Computed values

According to r2SCAN+rVV10, Y$_{6}$SbTe$_{3}$Se$_{2}$ [C2/m, #12] has an E$_{f}$ of -1.71 eV atom⁻¹.
According to r2SCAN, Sr$_{7}$La [Fm$\bar{3}$m, #225] has an elastic stiffness C11 of 18.3 GPa, an elastic stiffness C12 of 11.1 GPa and an elastic stiffness C44 of 14.1 GPa.
At the r2SCAN level, Fe$_{2}$Co [Cmcm, #63] shows an elastic stiffness C44 of 73.1 GPa, an elastic stiffness C55 of 149 GPa and an elastic stiffness C66 of 126 GPa.
At the r2SCAN level, YNi$_{4}$Cu [Cmmm, #65] shows a nearest-neighbour Ni–Ni distance of 2.40 angstrom, a shortest Ni–Cu distance of 2.44 angstrom and a shortest Y–Ni distance of 2.77 angstrom.